β-gallium(III) oxide in C2/m, potassium interstitial defect (K_i), in the growth limit that most favours this defect
functional: r²SCAN with HSE06 band edges
defect formation energy ΔH_D,q (q = +1, E_F = E_V): 2.44 eV
defect formation energy ΔH_D,q (q = 0, E_F = E_V): 6.59 eV

C28H30MnN6O8S2 in P-1
functional: r²SCAN with spin–orbit coupling
MAE/V: 0.0049 MJ/m³
magnetocrystalline anisotropy (MCA): 0.023 meV per magnetic atom

cobalt(III) phosphate (CoPO4) in Pna21
functional: r²SCAN+U
rms atomic displacement of cobalt per Cartesian direction at 298 K: 0.125 angstrom
rms atomic displacement of phosphorus per Cartesian direction at 298 K: 0.120 angstrom
rms atomic displacement of oxygen per Cartesian direction at 298 K: 0.150 angstrom

CrMnAl2 in P4mm
functional: r²SCAN with spin–orbit coupling
local orbital moment on Cr for spin quantisation along the c axis: -0.005 μ_B
local orbital moment on Mn for spin quantisation along the c axis: 0.016 μ_B
orbital moment of Cr for a-axis magnetisation: -0.001 μ_B
orbital moment of Mn for a-axis magnetisation: 0.014 μ_B

Ti5Fe4Pt in P4/mmm
functional: r²SCAN with spin–orbit coupling
MAE/V: 0.37 MJ/m³
magnetocrystalline anisotropy (MCA): 0.081 meV per magnetic atom

MnP2S8 in P-1
functional: HSE06 hybrid DFT
theoretical E_g (direct): 1.15 eV

In3AlO6 in R-3, aluminum-on-indium antisite (AlIn), in the growth limit that most favours this defect
functional: r²SCAN with HSE06 band edges
defect formation energy E^f for a mid-gap Fermi level: 0.97 eV

stannite Cu2HgSiTe4 in I-42m
functional: r²SCAN+rVV10
modulus of the mercury nuclear quadrupole coupling e²Qq/h: 64.7 MHz
maximum mercury nuclear quadrupole resonance (NQR) frequency: 32.3 MHz

Mn2NiRhN in P4/mmm
functional: r²SCAN with spin–orbit coupling
local orbital moment on Mn for spin quantisation along the c axis: 0.009 μ_B
orbital moment of Mn for a-axis magnetisation: 0.014 μ_B

tetragonal InGaAs2(001) [zincblende (100)] on a cubic InAs(100) substrate, lattice match 4
functional: r²SCAN+rVV10
reversible work per unit area to separate the interface into two free surfaces: 1.84 J/m²

Y6RuSb2 in P-62m, 99Ru Mössbauer parameters
functional: r²SCAN+rVV10
Ru isomer shift relative to Ru metal: 0.17 mm/s
electric field gradient asymmetry η at the ruthenium nucleus: 0.06

Sr2Co3 in P-3m1
functional: r²SCAN with spin–orbit coupling
MAE/V: 0.032 MJ/m³
magnetocrystalline anisotropy (MCA): 0.0084 meV per magnetic atom

Fd-3m Si(111) on P-3m1 PtS2(0001)
functional: r²SCAN+rVV10
work per unit area to separate the interface into two free surfaces: 0.89 J/m²
interface dipole Δ: -1.09 eV

Ag6AuSn in Pmm2, 197Au Mössbauer parameters
functional: r2SCAN meta-GGA
quadrupole splitting ΔE_Q of Au: 0.40 mm/s
electric field gradient V_zz at Au: 3.74 ×10²¹ V/m²
electric field gradient asymmetry η at the gold nucleus: 0.33

SrPd3AgAu in P-6m2
functional: r2SCAN meta-GGA
modulus of the gold nuclear quadrupole coupling e²Qq/h: 331 MHz
maximum gold nuclear quadrupole resonance (NQR) frequency: 165 MHz

Co5Pt4 in I4/mmm
functional: r²SCAN with spin–orbit coupling
local orbital moment on Pt for spin quantisation along the c axis: 0.077 μ_B
orbital moment of Pt for a-axis magnetisation: 0.083 μ_B